Calculated properties

Within r²SCAN, Pb substituting for Si in BaSi2 [P4332] (1 in 32) is found to have a calculated energy separation between the highest filled and lowest empty states of 0.179 eV. Within r²SCAN, Ag4Hg2Ge2PS7 [C2] (middle pair) is found to have a calculated energy separation between the highest filled and lowest empty states of 0.000 eV. Neutral antisite Zr on the Li sublattice (site 2 of 2) in Rb2Li2ZrTe4 [C2] (36-site supercell) was studied in vdW-DF-C09, where its calculated energy separation between the highest filled and lowest empty states equals 0.281 eV. Within GGA-PBEsol, a Hg-for-Ag substitution (site 2 of 2) in LaAg5F8 [I-4m2] (dopant: Hg, 10%) is found to have a calculated energy separation between the highest filled and lowest empty states of 0.000 eV.